Computed values

At the HSE06+D3(BJ) level, C24H12Cl4N4O2S8 (space group P-1) (at 1 GPa) shows a density of states within about 0.4 eV of the Fermi level of 0.059 states/eV per atom.
At the r2SCAN level, Mn₂FePtNi₈ (space group Cm) shows a density of states within about 0.4 eV of the Fermi level of 0.513 states/eV per atom, a spin polarisation near the Fermi level of -35.47 % and a largest spin moment on one atom of 3.693 μB.
According to PBEsol, ZrMn₃Pd₁₂ (space group P4/mmm) has a density of states within about 0.4 eV of the Fermi level of 0.823 states/eV per atom, a spin polarisation near the Fermi level of 11.89 % and a largest spin moment on one atom of 3.858 μB.
According to HSE06, Co₄CuSe₈ (space group F4̄3m) has a density of states within about 0.4 eV of the Fermi level of 0.308 states/eV per atom.
According to PBEsol, ZrNbFe₂P₂ (space group Pmn2₁) (remark: doubtful: the average over energy may be far from the value at the Fermi level itself, and can even change the other way) has a density of states within about 0.4 eV of the Fermi level of 0.646 states/eV per atom.
According to HISS, Al₃S₄ (space group Fd3̄m) has a density of states within about 0.4 eV of the Fermi level of 0.206 states/eV per atom.
According to LDA, Fe₂Pd₃ (space group Cmcm) (90-degree spiral spin configuration) has a density of states within about 0.4 eV of the Fermi level of 1.156 states/eV per atom, a largest spin moment on one atom of 2.763 μB and an energy relative to the parallel start of 103.3 meV per Fe atom.
At the PBEsol level, K₃NiO₂ (space group P4₂/mnm) (-1% equibiaxial strain in (110)) (remark: doubtful: the average over energy may be far from the value at the Fermi level itself, and can even change the other way) shows a density of states within about 0.4 eV of the Fermi level of 0.470 states/eV per atom.
At the r2SCAN level, MnNi5Al (space group P4/mmm) (remark: not the ground state) shows a density of states within about 0.4 eV of the Fermi level of 0.944 states/eV per atom, a spin polarisation near the Fermi level of -22.42 % and a largest spin moment on one atom of 3.613 μB.
According to r2SCAN, WPt₂Cd (space group P4/mmm) has a density of states within about 0.4 eV of the Fermi level of 0.473 states/eV per atom.
At the PBEsol+SOC level, fcc zirconium shows a density of states within about 0.4 eV of the Fermi level of 1.428 states/eV per atom.
At the optB88-vdW level, C14 TiCr₂ shows a density of states within about 0.4 eV of the Fermi level of 0.830 states/eV per atom.
According to r2SCAN+SOC, CuAuLi₈ (space group I4₁/a) (+1% equibiaxial strain in (001)) has a density of states within about 0.4 eV of the Fermi level of 0.341 states/eV per atom.
According to r2SCAN, Ti₅VC₆ (space group C2/m) (same cell size and shape as Hf₅VC₆) has a density of states within about 0.4 eV of the Fermi level of 0.303 states/eV per atom.
According to HSE06, HfZr₂Ni₄Ge₂Si₂ (space group Immm) has a density of states within about 0.4 eV of the Fermi level of 0.276 states/eV per atom.
According to vdW-DF3-opt2, Nb₁₁Ta (space group Cmmm) has a density of states within about 0.4 eV of the Fermi level of 1.410 states/eV per atom.